First-principles data

FO2Sb (No. 9) by r2SCAN → √⟨u_a²⟩ of F at 298 K 0.088 Å, root-mean-square displacement of fluorine atoms along b at 298 K 0.087 Å, rms displacement of F along c at 298 K 0.094 Å
Au2BaS4Sn (No. 20) by r2SCAN+rVV10 → √⟨u_a²⟩ of Ba at 298 K 0.144 Å, root-mean-square displacement of barium atoms along b at 298 K 0.120 Å, rms displacement of Ba along c at 298 K 0.124 Å, √⟨u_a²⟩ of Au at 298 K 0.110 Å, root-mean-square displacement of gold atoms along b at 298 K 0.129 Å, rms displacement of Au along c at 298 K 0.134 Å